First-principles data

| Formula | Theory | Remark | Result |
|---|---|---|---|
| hexagonal NbAu2 (10-11) on a hexagonal TaS2 (0001) substrate | r²SCAN+rVV10 | - | work of separation 1.40 J/m²; shortest distance across 2.36 Å; contact potential -1.36 eV |
| F-43m InAs(110) on P-4m2 AlInAs2(112) [zincblende (110)], fit 2 | r²SCAN+rVV10 | - | work of separation 1.52 J/m²; shortest distance across 2.45 Å; interface dipole -0.08 eV |
| 3C-Ag (111) on an anosovite-type Ta3N5 (001) substrate | r²SCAN+rVV10 | this method failed a lab check: work of separation | work of separation 1.32 J/m² |
| P63/mmc Li3P(0001) on R-3m YOF(0001) | r²SCAN+rVV10 | - | work of separation 0.51 J/m²; shortest distance across 1.94 Å; interface dipole 0.07 eV |
| cubic AlP (100) on a scheelite-type CaZnF4 (001) substrate | r²SCAN+rVV10 | - | work of separation 2.19 J/m²; shortest distance across 1.77 Å; interface dipole 2.44 eV |
| cubic MgAu (110) on a tetragonal HfSiS (001) substrate | r²SCAN+rVV10 | - | work of separation 0.70 J/m²; shortest distance across 2.53 Å; contact potential -0.53 eV |
| hexagonal CrSb (0001) on a cubic Ir (111) substrate | r²SCAN+rVV10 | - | work of separation 3.55 J/m²; shortest distance across 2.43 Å; contact potential -2.14 eV |
| tetragonal MnIr (112) on a cubic PbTe (110) substrate | r²SCAN+rVV10 | this method failed a lab check: work of separation | work of separation 2.00 J/m² |
| Pca21 ZrO2(100) on Fm-3m SnTe(100) | r²SCAN+rVV10 | - | work of separation 0.40 J/m²; shortest distance across 2.29 Å; interface dipole 0.23 eV |
| Mo(110) on CdF2(111) (fluorite structure) | r²SCAN+rVV10 | this method failed a lab check: a work of adhesion's change between two substrates | work of separation 1.38 J/m²; work of adhesion (at most twice the metal's surface energy) 1.38 J/m²; contact angle 126 degrees |
| hexagonal WN (10-10) on an orthorhombic CaB2O4 (001) substrate | r²SCAN+rVV10 | this method failed a lab check: work of separation | work of separation 0.69 J/m² |
| orthorhombic WP2 (010) on a trigonal Ta2C (10-10) substrate | r²SCAN+rVV10 | - | work of separation 5.29 J/m²; shortest distance across 2.50 Å; contact potential 0.78 eV |
| inverse perovskite Ti3AlN (111) on a cubic YB6 (111) substrate | r²SCAN+rVV10 | - | work of separation 4.44 J/m²; shortest distance across 2.34 Å; contact potential 0.39 eV |
| cubic ZrN (100) on a tetragonal Ga2AsP (100) [zincblende (110)] substrate | r²SCAN+rVV10 | this method failed a lab check: work of separation | work of separation 1.27 J/m² |
| P4/mmm NbIr(101) on P42/mnm GeO2(110) | r²SCAN+rVV10 | this method failed a lab check: work of separation | work of separation 1.95 J/m² |
| tetragonal YSi2 (103) on an orthorhombic Sr2Si (010) substrate | r²SCAN+rVV10 | this method failed a lab check: work of separation | work of separation 1.48 J/m² |